DFT results

An H atom (neighbours Ga at 1.60 Å (which has 3 O), Zn at 1.96 Å (4 O); nearest O at 2.74 and 2.81 Å) at an O vacancy holding one H (charge -1; as H on metal; the missing O was bonded to 2 Ga and 2 Zn; nearest metals Ga at 1.8 Å, Zn at 2.2 Å, Ga at 2.4 Å, Zn at 3.3 Å and Ga at 3.6 Å) in amorphous indium gallium zinc oxide with an atomic ratio of In:Ga:Zn = 1:3:2 was studied in LAK on r2SCAN geometries (remark: such values missed their lab check, which had only other elements; a learned potential made the glass; metals trap two of the electrons, and in HSE06 such forms are almost never as stable as charge +1), where its quadrupole coupling C_Q of ²H equals 0.085 MHz and its field-gradient asymmetry η equals 0.07. An H atom (neighbours In at 1.95 Å (which has 5 O), In at 2.05 Å (5 O); nearest O at 2.38 and 2.48 Å) at an O vacancy holding one H (charge -1; as H on metal; the missing O was bonded to 4 In; nearest metals In at 2.0 Å, In at 2.2 Å, In at 2.3 Å, In at 2.6 Å and Zn at 3.5 Å) in amorphous InZnO_x (In/Zn = 2/1) was studied in r2SCAN (remark: such values missed their lab check, which had only other elements; a learned potential made the glass; it may ionize in a larger cell; metals trap two of the electrons, and in HSE06 such forms are almost never as stable as charge +1), where its quadrupole coupling C_Q of ²H equals 0.040 MHz and its field-gradient asymmetry η equals 0.23. Within HSE06 on r2SCAN geometries, an H atom (neighbours Ga at 1.65 Å (which has 4 O), In at 2.01 Å (5 O); nearest O at 2.65 and 2.75 Å) at an O vacancy holding one H (charge +1; as H on metal; the missing O was bonded to 1 In and 2 Ga; nearest metals Ga at 2.0 Å, In at 2.1 Å, Ga at 3.0 Å, Ga at 3.1 Å and Ga at 3.6 Å) in amorphous InGaO_x (In/Ga = 1/5) (remark: such values missed their lab check, which had only other elements; a learned potential made the glass) is found to have a quadrupole coupling C_Q of ²H of 0.059 MHz and a field-gradient asymmetry η of 0.45. Within r2SCAN, an H atom (neighbours Ga at 1.56 Å (which has 3 O); nearest O at 2.69 and 2.71 Å) at an O vacancy holding one H (charge +1; as H on metal; the missing O was bonded to 3 Ga; nearest metals Ga at 1.6 Å, Ga at 2.8 Å, Ga at 2.9 Å, In at 3.1 Å and Ga at 3.5 Å) in amorphous InGaO_x (In/Ga = 1/2) (remark: such values missed their lab check, which had only other elements; a learned potential made the glass) is found to have a quadrupole coupling C_Q of ²H of 0.078 MHz and a field-gradient asymmetry η of 0.10. An H atom (neighbours Ga at 1.59 Å (which has 4 O), Ga at 2.11 Å (4 O); nearest O at 2.52 and 2.62 Å) at an O vacancy holding two H (charge +2; as one H on metal and a hydroxyl; the missing O was bonded to 2 Ga and 1 Zn; nearest metals Ga at 1.9 Å, Ga at 1.9 Å, Ga at 2.9 Å, Zn at 3.0 Å and Zn at 3.3 Å) in amorphous GaZnO_x (Ga/Zn = 1/2) was studied in LAK on r2SCAN geometries (remark: such values missed their lab check, which had only other elements; a learned potential made the glass), where its quadrupole coupling C_Q of ²H equals 0.085 MHz and its field-gradient asymmetry η equals 0.05.